palladium gold oxide PdAuO$_2$ (P6$_3$/mmc, No. 194), gallium dopant on a gold site, 1 of 8 replaced
functional: r2SCAN
cell parameter a: 3.249 Å
c-axis length: 11.90 Å
average distance from the dopant site to its 2 nearest neighbors: 1.800 Å
atomic volume change ΔΩ/Ω$_0$: 0.399 %

cobalt silicide Co$_3$Si (P6$_3$/mmc, No. 194), chromium dopant on a cobalt site, 1 of 18 replaced
functional: r2SCAN
remark: doubtful: the cells may be in different spin or electronic states, so their differences needn't come from the stated change
cell parameter a: 4.935 Å
c-axis length: 4.065 Å
average distance from the dopant site to its 12 nearest neighbors: 2.498 Å
atomic volume change ΔΩ/Ω$_0$: 5.518 %

titanium nickel telluride TiNi$_2$Te$_3$ (P2$_1$/m, No. 11)
functional: r²SCAN+rVV10
cell parameter a: 7.334 Å
unit-cell parameter b: 3.793 Å
c-axis length: 10.13 Å

La$_3$NOS$_2$ (C2/m, No. 12), chlorine dopant on a sulfur site (6-fold site), 1 of 8 replaced
functional: r2SCAN
cell parameter a: 15.87 Å
unit-cell parameter b: 4.085 Å
c-axis length: 10.07 Å
atomic volume change ΔΩ/Ω$_0$: -0.051 %